DFT results

When Ga5Al3As8 [R3m] (R3m order with 12% unlike pairs) is calculated with SevenNet-l3i5 (machine-learned potential), the E − E(R3m order, 38% unlike pairs) is 0.475 meV/atom. We ran GGA-PBEsol on rhombohedral As8 Ga5 In3 [R3m] (25% unlike-species pairs, R3m ordering) and found that its E − E(R3m order, 38% unlike pairs) is -0.410 meV/atom.